## CsPSSe2 (space group Immm)
DFT (PBEsol) results
Debye characteristic temperature from elastic data: 120.4 K

## Ta3In (space group P4/mmm)
DFT (PBEsol) results
Debye characteristic temperature from elastic data: 292.6 K

## LaZnAsO (space group R-3m)
DFT (PBEsol) results
Debye characteristic temperature from elastic data: 330.6 K

## In2GaAsBi2 (space group Cm)
DFT (PBEsol) results
Debye characteristic temperature from elastic data: 166.1 K

## Ga2AsSb (space group R-3m)
DFT (r2SCAN) results
Debye characteristic temperature from elastic data: 251.4 K

## WAu2Ag (space group P4/mmm)
DFT (PBEsol) results
Debye characteristic temperature from elastic data: 229.5 K

## BaBO3 (space group P1)
DFT (r2SCAN) results
Debye characteristic temperature from elastic data: 282.4 K

## Rh3AgGa2 (space group P2/m)
DFT (PBEsol) results
remark: doubtful: it relaxed to a cell whose proportions differ from the given one's by over 8%
Debye characteristic temperature from elastic data: 314.8 K

## CsKH2 (space group R3m)
DFT (PBEsol) results
Debye characteristic temperature from elastic data: 188.7 K

## MgPb4Se5 (space group Immm)
PET-MAD-S 1.6 (machine-learned potential) results
Debye characteristic temperature from elastic data: 187.7 K

## Pb2SeS3 (space group Fmm2)
PET-MAD-S 1.6 (machine-learned potential) results
Debye characteristic temperature from elastic data: 216.4 K

## K2InH5 (space group P4/mmm)
PBEsol+D3(BJ) results
Debye characteristic temperature from elastic data: 294.0 K

## Sc4AsN3 (space group Pm-3m)
PET-OMAD-S (machine-learned potential) results
Debye characteristic temperature from elastic data: 691.9 K

## Ga3AlP3N (space group Amm2)
PET-OMAD-S (machine-learned potential) results
Debye characteristic temperature from elastic data: 452.9 K

## BeCd3SeTe3 (space group P3m1)
DFT (PBEsol) results
Debye characteristic temperature from elastic data: 184.0 K

## HfIrCu2 (space group P4/mmm)
DFT (PBEsol) results
Debye characteristic temperature from elastic data: 284.8 K

## NbPdSi (space group Pnma)
DFT (PBEsol) results
Debye characteristic temperature from elastic data: 445.5 K

## Au2SiSb (space group R3m)
DFT (PBEsol) results
Debye characteristic temperature from elastic data: 135.6 K

## Nb3Mo2WB6 (space group C2)
DFT (PBEsol) results
Debye characteristic temperature from elastic data: 700.7 K

## SrMgO2 (space group P3121)
PBEsol+D3 results
Debye characteristic temperature from elastic data: 411.1 K

## BaNiSnSb (space group Cmcm)
DFT (PBEsol) results
Debye characteristic temperature from elastic data: 232.0 K

## LaScAg2F8 (space group I4/mmm)
BLYP results
Debye characteristic temperature from elastic data: 320.0 K

## ordered In0.2Al0.8N (space group R-3m)
DFT (PBEsol) results
Debye characteristic temperature from elastic data: 909.6 K

## W2Ta2C3 (space group C2/m)
DFT (PBEsol) results
Debye characteristic temperature from elastic data: 485.8 K